Computed values

crystal; symmetry; system; functional; remark; result; experiment
InGaO3; R32; +3% shear strain between [0001] and [1-100]; HSE06@PBE; -; calculated smallest direct gap 3.098 eV; unstrained InGaO3 (β-Ga2O3 type, C2/m): band gap = 3.3 eV (approximate)
trigonal Ru2PtAg; P3m1; +1.5% equibiaxial strain in (0001); PBEsol; -; "density of states within about 0.4 eV of the Fermi level 0.709 states/eV per atom; mean in-plane stress, positive in tension 7.248 GPa"; -
MnNbO4; Cmmm; -; r2SCAN+rVV10; not the ground state; magnetic moment 0.7 μB/atom; -
rhombohedral CrMoC2; R-3m; -; SevenNet-0 (machine-learned potential); without LO-TO splitting; highest zone-center phonon 624 cm-1; -